At the optB88-vdW//rev-vdW-DF2 level, *SiH(CH3)3 → *Si(CH3)3 + *H on Ir(111) predosed with silicon to 7.8 atoms nm⁻² (lateral cell area: 1.03 nm²) (remark: the same calculation in rev-vdW-DF2 missed its lab check on clean surfaces' barriers) shows an activation barrier from the adsorbed reactant of 0.37 eV and an energy of the transition state relative to the gas-phase reactant of -0.13 eV. At the rev-vdW-DF2 level, the reaction Ru(CH2CHCHCH2)(CO)3* → Ru(CH2CHCHCH2)(CO)2* + CO* on Ru(0001) precovered with 10.1 H per nm² (1.59 nm² cell) (remark: this method missed its lab check on clean surfaces' barriers; a ligand is bound by another atom than usual; the search may have missed a lower arrangement of the layer) shows an activation barrier from the adsorbed reactant of 0.40 eV. At the rev-vdW-DF2 level, the reaction AlH3(N(CH3)3)* → AlH3* + N(CH3)3* on Mo(110) precovered with 2.3 acac per nm² (1.75 nm² cell, acac: acetylacetonate) (remark: this method missed its lab check on clean surfaces' barriers; it may split as it lands; the layer has a lower arrangement that the search missed; only an estimate, as no saddle converged) shows an activation barrier from the adsorbed reactant of 1.36 eV. According to optB88-vdW//rev-vdW-DF2, the reaction Rh(EtCp)(chd)* → Rh(chd)* + (EtCp)* on Rh(211) precovered with 7.9 O per nm² (1.78 nm² cell, chd: 1,3-cyclohexadiene) (remark: the same calculation in rev-vdW-DF2 missed its lab check on clean surfaces' barriers; the layer rearranges into a higher form than its reference, and a lower one may exist; an adsorbate's ring lies on the surface, and has nearly left its metal; a lower path may have been missed) has an activation barrier from the adsorbed reactant of 0.63 eV. According to rev-vdW-DF2, the reaction Cu(acac)2* → Cu(CH3C(O)CHC(CH2)O)(acac)* + H* on Al-terminated θ-CuAl2(001) precovered with 16.4 H per nm² (1.83 nm² cell, acac: acetylacetonate) (remark: this method missed its lab check on clean surfaces' barriers; the surface itself rearranges; the layer rearranges into a higher form than its reference, and a lower one may exist; the barrier may be too high, as the path starts above the reactants' lowest state; may include a further rebuilding of the surface) has an activation barrier from the adsorbed reactant of 1.81 eV. According to optB88-vdW//rev-vdW-DF2, CH3CH* → CH2CH* + H* on Al/Cu-terminated η2-CuAl(001) (axes b < c < a) (remark: the same calculation in rev-vdW-DF2 missed its lab check) has an activation barrier from the adsorbed reactant of 1.15 eV. According to RPBE//rev-vdW-DF2, the elementary step CH3N* → CH2N* + H* at the Co/Si-terminated (110) surface of CoSi2 has an activation barrier from the adsorbed reactant of 1.41 eV. According to rev-vdW-DF2, the reaction Ni(iPr-dad)2* → Ni(iPr-dad)* + iPr-dad* on Ni/Si-terminated NiSi(111) precovered with 2.6 Si per nm² (1.54 nm² cell, iPr-dad: 1,4-diisopropyl-1,4-diazabutadiene) (remark: this method missed its lab check on clean surfaces' barriers; the saddle has no imaginary mode on a rigid slab; the surface itself rearranges; DFT didn't follow the whole path) has an activation barrier from the adsorbed reactant of 0.54 eV and an energy of the transition state relative to the gas-phase reactant of -1.26 eV. At the RPBE//rev-vdW-DF2 level, the reaction Al(iPr-amd)* → Al* + iPr-amd* on Al-terminated NiAl(100) (iPr-amd: N,N'-diisopropylacetamidinate) shows an activation barrier from the adsorbed reactant of 0.25 eV. At the r2SCAN+rVV10//rev-vdW-DF2 level, the reaction Ru(Me-amd)2(CO)* → Ru(Me-amd)2* + CO* on Al/Ru-terminated RuAl(110) (Me-amd: N,N'-dimethylacetamidinate) (remark: the same calculation in rev-vdW-DF2 missed its lab check; the saddle has no imaginary mode on a rigid slab; the barrier may be too low, as DFT didn't follow the whole path; the slab's lower magnetic state isn't used) shows an activation barrier from the adsorbed reactant of 0.17 eV.